Mo₇CrN₈ in P3m1, In_Mo center (site 3 of 3), 1 in 14
functional: DFT-PBEsol
density of states within about 0.4 eV of the Fermi level: 0.467 states/eV per atom
spin polarisation near the Fermi level: -4.34 %
net spin moment of the cell: 0.879 μB
largest spin moment on one atom: 0.669 μB

Ba₂Pt₃PdGa₄ in C222, Ge_Ga center (site 3 of 3), 1 in 12
functional: optB88-vdW
density of states within about 0.4 eV of the Fermi level: 0.542 states/eV per atom

Rh₂ZnIn₂ in P4/mbm, Zn_In× center, 30-atom cell
functional: rev-vdW-DF2
density of states within about 0.4 eV of the Fermi level: 0.401 states/eV per atom

Mg2LaZn3 in P6/mmm
functional: DFT-PBEsol
density of states within about 0.4 eV of the Fermi level: 0.444 states/eV per atom

CaPd₆Sn₆ in C2/m, Sb_Sn center (site 2 of 3), 1 in 12
functional: DFT-HSE06
density of states within about 0.4 eV of the Fermi level: 0.323 states/eV per atom

LaMn₃Ge₂ in P6₃/mmc
functional: DFT-r2SCAN
density of states within about 0.4 eV of the Fermi level: 0.833 states/eV per atom
spin polarisation near the Fermi level: -46.17 %
largest spin moment on one atom: 3.837 μB

La₄RhO₇ in C2/m, Hᵢ× center, 36-atom cell
functional: DFT-PBEsol
density of states within about 0.4 eV of the Fermi level: 0.176 states/eV per atom

CaY₃Si₈ in P4̄m2, Vac_Si× center (site 3 of 4), 24-atom cell
functional: DFT-PBEsol
density of states within about 0.4 eV of the Fermi level: 0.327 states/eV per atom

Mn₂FeInN in P4/mmm
functional: DFT-PBEsol
remark: doubtful: it relaxed to a cell whose proportions differ from the given one's by over 8%
density of states within about 0.4 eV of the Fermi level: 0.933 states/eV per atom
spin polarisation near the Fermi level: -8.87 %
largest spin moment on one atom: 1.214 μB

MnP-type PdSi
functional: BEEF-vdW
density of states within about 0.4 eV of the Fermi level: 0.283 states/eV per atom

Au₂Cu in I4/mmm, Cd_Au center, 1 in 18
functional: HISS
remark: doubtful: the cells may differ in a second way, such as a distortion that only some of them made, so their differences needn't come from the stated change
density of states within about 0.4 eV of the Fermi level: 0.221 states/eV per atom

BaPtAl₆ in P4/mmm, Ptᵢ× center, 32-atom cell
functional: DFT-PBEsol
density of states within about 0.4 eV of the Fermi level: 0.299 states/eV per atom

TaNbW₂C₃ in R3m
functional: HISS
density of states within about 0.4 eV of the Fermi level: 0.343 states/eV per atom

W₃Si₄ in I4/mmm, Zn_Si center (10-fold site), 2.78% Zn
functional: rev-vdW-DF2
density of states within about 0.4 eV of the Fermi level: 0.239 states/eV per atom

Mo₂C in P3̄1m
functional: r²SCAN-L
density of states within about 0.4 eV of the Fermi level: 0.699 states/eV per atom

Sr₂CeAu₆Ge₆ in Fmmm
functional: DFT-r2SCAN
density of states within about 0.4 eV of the Fermi level: 0.825 states/eV per atom
energy of mixing from CeAu2Ge2 and SrAu2Ge2 in the I4/mmm structure: 15.65 meV/atom